{"compound": "GeSiCSn", "space_group": "I212121", "system": "ε_[010] = -1%, uniaxial", "method": "HSEsol", "computed energy band gap [eV]": 0.9}
{"compound": "Cd3Zn5Se4Te4", "space_group": "R3m", "method": "HSE", "computed energy band gap [eV]": 0.9}